| Crystal | Space group | Method | Elastic constant (C11) [GPa] | Elastic constant (C12) [GPa] | Elastic constant (C13) [GPa] | Elastic constant (C22) [GPa] | Elastic constant (C23) [GPa] | Elastic constant (C33) [GPa] |
|---|---|---|---|---|---|---|---|---|
| AuSbTe$_4$ | No. 12 | r²SCAN+rVV10 | 60.7 | 35.7 | 9.2 | 91.1 | 17.3 | 38.1 |